RuO<sub>2</sub>(110)/Ru(10-10) stack, fit 3 / r²SCAN+rVV10 / work of separation W<sub>sep</sub> 2.85 J m-2 / shortest interatomic distance across the interface 1.82 Å / ΔΦ (film relative to the substrate) 0.609 eV